Simulation summary

- the reaction Si2H6* → SiH3SiH2* + H* on Si-terminated tetragonal MoSi2(112) precovered with 6.5 Br per nm², 1.24 nm² cell: rev-vdW-DF2 (remark: this method missed its lab check on clean surfaces' barriers; the layer has a lower arrangement that the search missed; the surface itself rearranges) E$_{a}$,app (from the gas-phase reactant) 0.56 eV
- dissociation (CH3)2NNH2* → CH3N(CH2)NH2* + H* on the Mo(110) surface precovered with 1.1 toluene molecules per nm², cell cross-section 1.75 nm^2: RPBE//rev-vdW-DF2 (remark: any barrier to entering the layer is left out) E$_{a}$,app (from the gas-phase reactant) 0.27 eV
- splitting of adsorbed AlI$_{3}$ into adsorbed AlI$_{2}$ and one iodine adatom on Al-terminated Al$_{3}$Ti(110) with aluminum predeposited at an areal density of 17.1 atoms/nm², periodic surface cell of 1.4 square nanometres: r2SCAN+rVV10//rev-vdW-DF2 (remark: the same calculation in rev-vdW-DF2 missed its lab check on clean surfaces' barriers; the top lies below the separated reactants or products) E$_{a}$,app (from the gas-phase reactant) -1.46 eV, coverage-induced shift of the transition-state energy from its clean-surface value, both relative to the gas phase 1.01 eV
- the reaction WOCl4* → WOCl3* + Cl* on Si-terminated tetragonal WSi2(112) precovered with 7.2 H per nm², 1.24 nm² cell: r2SCAN+rVV10//rev-vdW-DF2 (remark: the same calculation in rev-vdW-DF2 missed its lab check on clean surfaces' barriers; the layer rearranges into a higher form than its reference, and a lower one may exist; any barrier to entering the layer is left out; DFT didn't follow the whole path) E$_{a}$,app (from the gas-phase reactant) -1.13 eV
- the reaction Ru(EtCp)(dmpd)* → Ru(dmpd)* + (EtCp)* on Ru(10-15) precovered with 1.2 dmpd per nm², 1.69 nm² cell, dmpd: 2,4-dimethylpentadienyl: RPBE//rev-vdW-DF2 (remark: the barrier may be far too high, as the path may not begin at the reactant's lowest pose) E$_{a}$,app (from the gas-phase reactant) 2.77 eV
- N2H4* → NH2NH* + H* on Ir(211) precovered with 1.8 CH2CHCH2/nm², cell cross-section 1.09 nm^2: rev-vdW-DF2 (remark: this method missed its lab check on clean surfaces' barriers; any barrier to entering the layer is left out) E$_{a}$,app (from the gas-phase reactant) -1.03 eV
- elementary step CoCl$_{2}$* → CoCl* + Cl* on CoSi(100) (Co/Si termination) precovered with 8.5 Cl nm⁻², periodic surface cell of 1.17 square nanometres: RPBE//rev-vdW-DF2 (remark: the barrier may be too high, as the path starts above the reactants' lowest state; the surface itself rearranges; the layer rearranges into a higher form than its reference, and a lower one may exist; any barrier to entering the layer is left out; only an estimate, as no saddle converged) E$_{a}$,app (from the gas-phase reactant) 2.32 eV
- reaction AlH3(N(CH3)3)* → AlH2(N(CH3)3)* + H* on Al/Rh-terminated RhAl(110) precovered with 15.8 Rh per nm², periodic surface cell of 1.01 square nanometres: RPBE//rev-vdW-DF2 E$_{a}$,app (from the gas-phase reactant) -2.52 eV
- the reaction AlCl3* → AlCl2* + Cl* on Al/Sc-terminated Al3Sc(111) precovered with 2.5 (MeCp) per nm², 2.03 nm² cell: rev-vdW-DF2 (remark: this method missed its lab check on clean surfaces' barriers; the saddle has no imaginary mode on a rigid slab; the surface itself rearranges; the layer rearranges into a higher form than its reference, and a lower one may exist; may include a further rebuilding of the surface) E$_{a}$,app (from the gas-phase reactant) -1.35 eV
- reaction AlCpI2* → AlI2* + (Cp)* on Al-terminated Ni2Al3(10-11): optB88-vdW//rev-vdW-DF2 (remark: the same calculation in rev-vdW-DF2 missed its lab check) E$_{a}$,app (from the gas-phase reactant) -2.29 eV
- SiH$_{4}$(a) → SiH$_{3}$(a) + H(a) on Si-terminated Mo$_{3}$Si(110) predosed to a coverage of 17.7 F atoms/nm², periodic surface cell of 1.35 square nanometres: rev-vdW-DF2 (remark: this method missed its lab check on clean surfaces' barriers; the barrier may be too high, as the path starts above the reactants' lowest state; the surface itself rearranges; the layer rearranges into a higher form than its reference, and a lower one may exist) E$_{a}$,app (from the gas-phase reactant) 2.09 eV
- AlH(CH$_{3}$)$_{2}$* → AlH(CH$_{3}$)* + CH$_{3}$* on the (001) face of θ-CuAl$_{2}$, Al-terminated, with 2.2 hfac nm⁻² preadsorbed, 1.83 nm² cell, hfac: hexafluoroacetylacetonate: optB88-vdW//rev-vdW-DF2 (remark: the same calculation in rev-vdW-DF2 missed its lab check on clean surfaces' barriers; counts from the reactant's rearranged layer; the search may have missed a lower arrangement of the layer) E$_{a}$,app (from the gas-phase reactant) -1.34 eV
- reaction AlH3(N(CH3)3)* → AlH3* + N(CH3)3* on Rh(111) precovered with 1.3 hfac per nm², 1.57 nm² cell, hfac: hexafluoroacetylacetonate: r2SCAN+rVV10//rev-vdW-DF2 (remark: the same calculation in rev-vdW-DF2 missed its lab check on clean surfaces' barriers; only an estimate, as no saddle converged; the slab's lower magnetic state isn't used) E$_{a}$,app (from the gas-phase reactant) -2.27 eV
- elimination of the cyclopentadienyl ligand from surface-bound Al(N(CH$_{3}$)$_{2}$)2(cyclopentadienyl), leaving Al(N(CH$_{3}$)$_{2}$)2* and cyclopentadienyl* on the Al-terminated (100) face of NiAl: r2SCAN+rVV10//rev-vdW-DF2 (remark: the same calculation in rev-vdW-DF2 missed its lab check) E$_{a}$,app (from the gas-phase reactant) -3.36 eV
- the reaction Pt(CH3)2(CO)2* → Pt(CH3)(CO)2* + CH3* on Si-terminated PtSi(011) (axes b < a < c) precovered with 2.5 H per nm², 1.58 nm² cell: RPBE//rev-vdW-DF2 E$_{a}$,app (from the gas-phase reactant) 0.17 eV, coverage-induced shift of the transition-state energy from its clean-surface value, both relative to the gas phase -0.07 eV
- breakdown of SiH$_{3}$CH$_{3}$ already adsorbed on platinum (111) into CH$_{3}$* and SiH$_{3}$*: r2SCAN+rVV10//rev-vdW-DF2 (remark: the same calculation in rev-vdW-DF2 missed its lab check; it probably has a faster way to split; only an estimate, as no saddle converged; a reactant or product has no intact minimum) E$_{a}$,app (from the gas-phase reactant) -0.28 eV
- dissociation of adsorbed SiH$_{3}$Cl into adsorbed SiH$_{3}$ and Cl on CO-precovered Ni/Si-terminated NiSi(111) (8.6 CO/nm²), periodic surface cell of 1.16 square nanometres: rev-vdW-DF2 (remark: this method missed its lab check on clean surfaces' barriers; the barrier may be too high, as the path starts above the reactants' lowest state; the surface itself rearranges; the layer rearranges into a higher form than its reference, and a lower one may exist) E$_{a}$,app (from the gas-phase reactant) 1.65 eV
- the reaction Ti(CH3)Cl3* → Ti(CH2)Cl3* + H* on Si-terminated C54-TiSi2(111) precovered with 17.6 Ti per nm², 1.36 nm² cell: optB88-vdW//rev-vdW-DF2 (remark: the same calculation in rev-vdW-DF2 missed its lab check on clean surfaces' barriers; the program warned about an electronic state) E$_{a}$,app (from the gas-phase reactant) -5.06 eV
- the reaction AlH2(EtCp)* → AlH(EtCp)* + H* on Al/Ru-terminated RuAl(110): rev-vdW-DF2 (remark: this method missed its lab check; the top lies below the separated reactants or products) E$_{a}$,app (from the gas-phase reactant) -4.41 eV
- reaction AlCl3* → AlCl2* + Cl* on Al-terminated γ-TiAl(110) precovered with 8.8 Cl per nm², periodic surface cell of 1.37 square nanometres: RPBE//rev-vdW-DF2 (remark: the layer has a lower arrangement that the search missed; the surface itself rearranges; the layer rearranges into a higher form than its reference, and a lower one may exist; the search may have missed a lower arrangement of the layer; may include a further rebuilding of the surface; the layer is metastable; only an estimate, as no saddle converged) E$_{a}$,app (from the gas-phase reactant) 2.46 eV, coverage-induced shift of the transition-state energy from its clean-surface value, both relative to the gas phase 3.44 eV
- the reaction SiH3N(C(CH3)(NCH(CH3)2))(CH(CH3)2)* → SiH2N(C(CH3)(NCH(CH3)2))(CH(CH3)2)* + H* on Co/Si-terminated CoSi2(110): optB88-vdW//rev-vdW-DF2 (remark: the same calculation in rev-vdW-DF2 missed its lab check; it probably has a faster way to split) E$_{a}$,app (from the gas-phase reactant) -0.32 eV
- SiH$_{3}$Cl(a) → SiH$_{2}$Cl(a) + H(a) on Ti$_{5}$Si$_{3}$(0001)-Si/Ti: r2SCAN+rVV10//rev-vdW-DF2 (remark: the same calculation in rev-vdW-DF2 missed its lab check; the saddle has no imaginary mode on a rigid slab; run without spin, with rev-vdW-DF2's change with spin added; the program warned about an electronic state; the barrier may be too low, as DFT didn't follow the whole path; it probably has a faster way to split) E$_{a}$,app (from the gas-phase reactant) -2.42 eV
- reaction SiH3N(CH3)2* → N(CH3)2* + SiH3* on Ru/Si-terminated CsCl-type RuSi(110) precovered with 7.2 Cl per nm², periodic surface cell of 0.97 square nanometres: r2SCAN+rVV10//rev-vdW-DF2 (remark: the same calculation in rev-vdW-DF2 missed its lab check on clean surfaces' barriers; the barrier may be too high, as the path starts above the reactants' lowest state; the layer rearranges into a higher form than its reference, and a lower one may exist; only an estimate, as no saddle converged) E$_{a}$,app (from the gas-phase reactant) 1.62 eV, coverage-induced shift of the transition-state energy from its clean-surface value, both relative to the gas phase 2.80 eV
- the reaction Nb(CH3)3Cl2* → Nb(CH3)3Cl* + Cl* on Si-terminated NbSi2(10-12) precovered with 13.7 Si per nm², 1.53 nm² cell: RPBE//rev-vdW-DF2 (remark: the layer has a lower arrangement that the search missed; the barrier may be too high, as the path starts above the reactants' lowest state) E$_{a}$,app (from the gas-phase reactant) 1.37 eV, coverage-induced shift of the transition-state energy from its clean-surface value, both relative to the gas phase 0.77 eV
- the reaction Zr(CH3O)(MeCp)2(CH3)* → Zr(CH3O)(MeCp)2(CH2)* + H* on Al-terminated D023-ZrAl3(110): RPBE//rev-vdW-DF2 E$_{a}$,app (from the gas-phase reactant) 1.11 eV
- the reaction Si2Cl6* → 2 SiCl3* on Ni-terminated δ-Ni2Si(100) (axes b < a < c) precovered with 3.8 Cl per nm², 1.05 nm² cell: optB88-vdW//rev-vdW-DF2 (remark: the same calculation in rev-vdW-DF2 missed its lab check on clean surfaces' barriers; the barrier may be too high, as the path starts above the reactants' lowest state; the surface itself rearranges; the layer rearranges into a higher form than its reference, and a lower one may exist; any barrier to entering the layer is left out; only an estimate, as no saddle converged) E$_{a}$,app (from the gas-phase reactant) -0.82 eV